Computed values

Q: What does r2SCAN give for GaZn4Ba2 (P21/m, monoclinic)?
A: The elastic modulus c44 is 15.8 GPa, the elastic modulus c55 is 10.8 GPa, the elastic modulus c66 is 8.9 GPa, the elastic modulus c15 is -6.2 GPa, the elastic modulus c25 is -8.8 GPa and the elastic modulus c35 is 5.3 GPa.

Task: estimate the r2SCAN result for GaCo2Nb2Sb (I-42d, tetragonal).
Answer: elastic modulus c11 323 GPa, elastic modulus c12 105 GPa, elastic modulus c13 105 GPa, elastic modulus c33 318 GPa, elastic modulus c44 86.1 GPa and elastic modulus c66 87.7 GPa

Q: What does r2SCAN give for CuTi4C2 (Cmcm, orthorhombic)?
A: The elastic modulus c44 is 86.0 GPa, the elastic modulus c55 is 112 GPa and the elastic modulus c66 is 144 GPa.

Q: What does r2SCAN give for Zr7P4 (C2/m, monoclinic)?
A: The elastic modulus c44 is 97.4 GPa, the elastic modulus c55 is 85.2 GPa, the elastic modulus c66 is 89.8 GPa, the elastic modulus c15 is -1.1 GPa, the elastic modulus c25 is 2.5 GPa and the elastic modulus c35 is 6.3 GPa.

Task: estimate the r2SCAN result for LaPd2Al9 (I41/amd).
Answer: elastic modulus c11 151 GPa, elastic modulus c12 86.2 GPa, elastic modulus c13 77.9 GPa, elastic modulus c33 134 GPa, elastic modulus c44 44.3 GPa and elastic modulus c66 73.5 GPa

Task: estimate the r2SCAN result for iron diboride (Pmmn, orthorhombic).
Answer: elastic modulus c11 402 GPa, elastic modulus c12 221 GPa, elastic modulus c13 122 GPa, elastic modulus c22 505 GPa, elastic modulus c23 91.9 GPa and elastic modulus c33 749 GPa

Task: estimate the r2SCAN+rVV10 result for Ag3As11 (Cm, monoclinic).
Answer: elastic modulus c46 0.3 GPa

Task: estimate the r2SCAN result for SrCa2Ag3 (P4/mmm).
Answer: elastic modulus c11 54.4 GPa, elastic modulus c12 27.3 GPa, elastic modulus c13 27.6 GPa, elastic modulus c33 58.5 GPa, elastic modulus c44 17.3 GPa and elastic modulus c66 16.7 GPa

Task: estimate the r2SCAN result for SrCrO4 (P21/c).
Answer: elastic modulus c46 -8.8 GPa

Task: estimate the r2SCAN result for Ca3MgO4 (Cmmm).
Answer: elastic modulus c44 88.0 GPa, elastic modulus c55 77.1 GPa and elastic modulus c66 88.9 GPa

Q: What does r2SCAN give for V2CuBaNa2O8 (C2/c, monoclinic)?
A: The elastic modulus c11 is 119 GPa, the elastic modulus c12 is 56.3 GPa, the elastic modulus c13 is 41.1 GPa, the elastic modulus c22 is 106 GPa, the elastic modulus c23 is 47.6 GPa and the elastic modulus c33 is 147 GPa.

Q: What does r2SCAN give for LaYAgAu (Amm2)?
A: The elastic modulus c11 is 97.5 GPa, the elastic modulus c12 is 51.9 GPa, the elastic modulus c13 is 65.2 GPa, the elastic modulus c22 is 77.9 GPa, the elastic modulus c23 is 56.5 GPa and the elastic modulus c33 is 101 GPa.

Task: estimate the r2SCAN result for PdCaBaO3 (C2/m, monoclinic).
Answer: elastic modulus c11 219 GPa, elastic modulus c12 68.3 GPa, elastic modulus c13 62.6 GPa, elastic modulus c22 257 GPa, elastic modulus c23 59.3 GPa and elastic modulus c33 140 GPa

Q: What does r2SCAN give for Al12GaZn3 (P4/mmm, tetragonal)?
A: The elastic modulus c11 is 133 GPa, the elastic modulus c12 is 67.9 GPa, the elastic modulus c13 is 64.7 GPa, the elastic modulus c33 is 131 GPa, the elastic modulus c44 is 35.1 GPa and the elastic modulus c66 is 36.2 GPa.

Task: estimate the r2SCAN result for CuZrSiAs (P4/nmm, tetragonal).
Answer: elastic modulus c11 259 GPa, elastic modulus c12 78.6 GPa, elastic modulus c13 86.6 GPa, elastic modulus c33 187 GPa, elastic modulus c44 82.3 GPa and elastic modulus c66 105 GPa

Task: estimate the r2SCAN result for NbCrB3 (Cmcm).
Answer: elastic modulus c44 236 GPa, elastic modulus c55 249 GPa and elastic modulus c66 226 GPa

Q: What does r2SCAN+rVV10 give for Bi4ScYLa2 (P2/m, monoclinic)?
A: The elastic modulus c44 is 46.9 GPa, the elastic modulus c55 is 46.1 GPa, the elastic modulus c66 is 33.2 GPa, the elastic modulus c15 is -17.6 GPa, the elastic modulus c25 is 18.0 GPa and the elastic modulus c35 is -0.1 GPa.

Task: estimate the r2SCAN+rVV10 result for ordered YTe0.8S0.2 (I4/mmm, tetragonal).
Answer: elastic modulus c11 116 GPa, elastic modulus c12 63.8 GPa, elastic modulus c13 37.4 GPa, elastic modulus c33 92.9 GPa, elastic modulus c44 22.4 GPa and elastic modulus c66 82.8 GPa

Q: What does r2SCAN give for Ca2Sn3O8 (C2/m)?
A: The elastic modulus c11 is 180 GPa, the elastic modulus c12 is 63.0 GPa, the elastic modulus c13 is 81.9 GPa, the elastic modulus c22 is 238 GPa, the elastic modulus c23 is 104 GPa and the elastic modulus c33 is 203 GPa.

Q: What does r2SCAN give for Cr5MnSi2 (P-4m2)?
A: The elastic modulus c11 is 339 GPa, the elastic modulus c12 is 38.1 GPa, the elastic modulus c13 is 21.0 GPa, the elastic modulus c33 is 356 GPa, the elastic modulus c44 is 132 GPa and the elastic modulus c66 is 137 GPa.

Q: What does r2SCAN give for In2Ir4BaGe4 (I-42m, tetragonal)?
A: The elastic modulus c11 is 250 GPa, the elastic modulus c12 is 63.2 GPa, the elastic modulus c13 is 100 GPa, the elastic modulus c33 is 245 GPa, the elastic modulus c44 is 97.0 GPa and the elastic modulus c66 is 70.8 GPa.

Task: estimate the r2SCAN result for Fe2Sc2GeSiC (Cm, monoclinic).
Answer: elastic modulus c46 0.9 GPa

Q: What does r2SCAN give for Cu4Hf3Si6 (I4/mmm, tetragonal)?
A: The elastic modulus c11 is 264 GPa, the elastic modulus c12 is 91.8 GPa, the elastic modulus c13 is 101 GPa, the elastic modulus c33 is 210 GPa, the elastic modulus c44 is 111 GPa and the elastic modulus c66 is 113 GPa.

Task: estimate the r2SCAN result for SrRh6Si4 (P-6m2).
Answer: elastic modulus c11 312 GPa, elastic modulus c12 121 GPa, elastic modulus c13 158 GPa, elastic modulus c33 295 GPa and elastic modulus c44 108 GPa